DFT results

Q: What does HSE06 give for triclinic As3GeMg2PPb (P1) (same cell size and shape as Mg2SnPbPAs3)?
A: The calculated band gap is 0.84 eV.

Task: estimate the r2SCAN result for tetragonal AuBa2Sr2Zn (P-4m2).
Answer: density 4.811 g/cm³, mean distance to the nearest neighbour 3.355 Å, lattice constant a 5.583 Å, lattice constant c 7.889 Å, mean distance from Sr to its 4 nearest neighbours 3.420 Å and mean distance from Ba to its 4 nearest neighbours 3.418 Å

Task: estimate the r2SCAN result for monoclinic S5Sn4Sr2Te (C2).
Answer: electron effective mass 0.48 m_e

Q: What does PET-MAD-S 1.6 (machine-learned potential) give for cubic Br6HfRb2 (Fm-3m)?
A: The bulk modulus is 13 GPa.

Q: What does PET-OMAD-S (machine-learned potential) give for trigonal Li3S3Sc2Te3Y (P31m) ((10-10) biaxial strain, ε = -0.8%)?
A: The volume is 23.8 Å³/atom.

Q: What does PBEsol give for Pb2Zn3S2Te3 (R3m)?
A: The formation energy is -0.34 eV/atom.

Task: estimate the LDA result for cubic H6LaNaOs (F-43m).
Answer: electron effective mass 0.78 m_e

Q: What does N12 give for trigonal Cd3Hg3Se5Te (P3m1)?
A: The lowest optical phonon at the zone centre (negative if imaginary) is 18.94 cm⁻¹.